Computed values

crystal	symmetry	system	experiment	functional	remark	result
Co4Pt5	I4/mmm	-	-	r2SCAN	-	N(E) within ~0.4 eV of EF 0.759 states/eV per atom; spin polarisation in the vicinity of the Fermi level -54.81 %; largest on-site spin moment 2.164 μ_B
Mg2Si	Pnma	Ca substituting for Mg (13-fold site), 1 in 32	-	vdW-DF2	-	N(E) within ~0.4 eV of EF 0.210 states/eV per atom
Sc₃Si₅	#1	-	-	r2SCAN+D3(BJ)	-	N(E) within ~0.4 eV of EF 0.292 states/eV per atom
Sr₆N₂OF₃	#12	point defect Nᵢ⁰, 36-atom supercell	-	PBEsol	-	N(E) within ~0.4 eV of EF 0.007 states/eV per atom
BiAg₅Mg₄	#123	-	-	PBEsol	doubtful	N(E) within ~0.4 eV of EF 0.273 states/eV per atom
SnNi₂BaSb	#129	point defect Mg_Sn, doped with 10% magnesium	-	HSE06	-	N(E) within ~0.4 eV of EF 0.489 states/eV per atom
Nb3Rh	Pm-3n	-	-	r2SCAN	-	N(E) within ~0.4 eV of EF 0.823 states/eV per atom
L12 Ir₃Sc	-	-	-	HSE06	-	N(E) within ~0.4 eV of EF 0.724 states/eV per atom
Ni₉Hf₂Ca	#12	point defect Fe_Ni (site 2 of 3), 1 in every 27 substituted	-	PBEsol	-	N(E) within ~0.4 eV of EF 0.959 states/eV per atom; spin polarisation in the vicinity of the Fermi level -14.34 %; net magnetic moment of the simulation cell (spin only) 5.373 μ_B; largest on-site spin moment 2.783 μ_B
Pd₃Sb₂	#72	point defect Pdᵢ⁰, 30-atom supercell	-	MGGAC	-	N(E) within ~0.4 eV of EF 0.385 states/eV per atom
Co2Pd	P-62m	-	-	r2SCAN	-	N(E) within ~0.4 eV of EF 0.793 states/eV per atom; spin polarisation in the vicinity of the Fermi level -66.38 %; largest on-site spin moment 2.032 μ_B
Mn₄MoTi	#216	point defect Ti_Mo⁰, 24-atom supercell	-	HISS	-	N(E) within ~0.4 eV of EF 0.714 states/eV per atom
Ti₁₂Zr₆O	#166	point defect Va_Zr⁰, 38-atom supercell	-	PBEsol	-	N(E) within ~0.4 eV of EF 1.215 states/eV per atom
IrScO₄	#14	-	-	optB86b-vdW	-	N(E) within ~0.4 eV of EF 0.588 states/eV per atom
GaMnGe	#129	-	ordered moment 1.66 μB (Cu2Sb type, for Mn, M(I) site)	PBEsol	-	N(E) within ~0.4 eV of EF 0.590 states/eV per atom; spin polarisation in the vicinity of the Fermi level -39.14 %; largest on-site spin moment 1.787 μ_B
ordered Zr₀.₅Ti₀.₅TaN₂	#25	point defect Pb_Ti, 1 in every 4 substituted	-	LDA	-	N(E) within ~0.4 eV of EF 0.369 states/eV per atom
Cu₃Ag₄	#166	point defect Ag_Cu⁰ (next to 12 Cu), 28-atom supercell	-	LDA	-	N(E) within ~0.4 eV of EF 0.271 states/eV per atom
Al₄Ni₅CoTa₂	#139	-	-	PBEsol	doubtful: the average over energy may be far from the value at the Fermi level itself, and can even change the other way	N(E) within ~0.4 eV of EF 0.687 states/eV per atom
Ta₃Si₂	#127	point defect Ta_Si⁰, 30-atom supercell	-	HSE06	-	N(E) within ~0.4 eV of EF 0.398 states/eV per atom
Mo₄WTaP₆	#1	point defect P_Mo⁰ (site 3 of 4), 36-atom supercell	-	r2SCAN+D3(BJ)	-	N(E) within ~0.4 eV of EF 0.406 states/eV per atom
InAgPdRh	#216	point defect Ni_Pd, 1 in every 8 substituted	-	PBEsol	-	N(E) within ~0.4 eV of EF 0.374 states/eV per atom
Heusler GaMnCo₂	#225	point defect Va_Mn⁰, 32-atom supercell	-	r2SCAN	-	N(E) within ~0.4 eV of EF 0.767 states/eV per atom; spin polarisation in the vicinity of the Fermi level -23.81 %; net magnetic moment of the simulation cell (spin only) 37.55 μ_B; largest on-site spin moment 3.104 μ_B
Ti3TaNb3C7	R3m	N substituting for C (site 5 of 7), 14.3% N	-	HSE06	-	N(E) within ~0.4 eV of EF 0.245 states/eV per atom
Pd₃TiSr₂As₄	#115	point defect Ti_Pd⁰ (5-fold site), 40-atom supercell	-	vdW-DF3-opt2	-	N(E) within ~0.4 eV of EF 0.549 states/eV per atom
ordered Sn₀.₂Ge₀.₈	#8	point defect Va_Ge⁰ (site 3 of 8), 30-atom supercell	-	HSEsol	doubtful: a label or description may not fit the structure that was computed	N(E) within ~0.4 eV of EF 0.182 states/eV per atom
AgTlS2	C2/m	-	-	r2SCAN-L	-	N(E) within ~0.4 eV of EF 0.449 states/eV per atom
CeC3O6H3	R3m	neutral C vacancy, 26-atom cell	-	OFR2	-	N(E) within ~0.4 eV of EF 0.022 states/eV per atom; net magnetic moment of the simulation cell (spin only) 0.000 μ_B; largest on-site spin moment 0.000 μ_B
La₆NO₅	#12	point defect Va_O⁰ (site 2 of 3), 36-atom supercell	-	r2SCAN	-	N(E) within ~0.4 eV of EF 0.471 states/eV per atom
Ni₅PdFe₄Mn₂	#10	point defect Va_Ni⁰ (next to 6 Fe, 2 Mn, 3 Ni and 1 Pd), 24-atom supercell	-	optPBE-vdW	-	N(E) within ~0.4 eV of EF 1.175 states/eV per atom; spin polarisation in the vicinity of the Fermi level -2.44 %; net magnetic moment of the simulation cell (spin only) 36.41 μ_B; largest on-site spin moment 2.842 μ_B
lautite (CuAsS)	#62	-	-	PBEsol	-	N(E) within ~0.4 eV of EF 0.109 states/eV per atom
PdPtNi2Ge2	P4mm	-	-	r2SCAN	-	N(E) within ~0.4 eV of EF 0.232 states/eV per atom
ZrHfCS	#187	-	-	HSE06	-	N(E) within ~0.4 eV of EF 0.177 states/eV per atom